First-principles data

| crystal | system | theory | remark | result |
|---|---|---|---|---|
| Ge-I | indium–nitrogen defect pair (In_{Ge}–N_{Ge}), at the measured lattice, charge -1, spin 1/2, about C3v symmetry, nucleus: Ge with 4 Ge at 2.45 to 2.46 Å, 9.72 Å from the atom with the most spin, mean of 3 alike | HSE06 | the cell is far too small for this state; sensitive to the k-mesh | atomic spin population (Voronoi partitioning) 0.004 electrons; spin-up minus spin-down s occupation in the atom's PAW sphere 0.002 electrons; PAW-sphere p spin population of the atom 0.001 electrons |
| O-deficient site (V_O) with added H close to the a-HfO2/a-SiO2 interface | 2.0 Å into the a-HfO2 from interface 1 | TASK | one site in one model; a metastable level in HSE06; the glass itself may hold the carrier; the same calculation in HSE06 missed its lab check | ε(+1/0) − E_VBM, a-HfO2 4.77 eV |
| zinc-blende GaAs | tin–vacancy defect pair (Sn_{Ga}–V_{As}), charge +1, spin 1/2, about Cs symmetry, nucleus: Ga with 4 As at 2.45 to 2.46 Å, 7.85 Å from the atom with the most spin | HSE06 | this charge is never the stable one; the isotropic part lacks core polarization | principal value of A(⁶⁹Ga) closest to zero 88.5 MHz; middle principal value of A(⁶⁹Ga) by magnitude 89.9 MHz; largest-magnitude principal value of the ⁶⁹Ga hyperfine tensor 107 MHz |
| rutile SnO2 | molybdenum on the tin site, lowest formation energy configuration for each q | DD-r2SCAN | not checked against measurements | relaxation volume of the defect with charge 0 -1.3 Å^3 |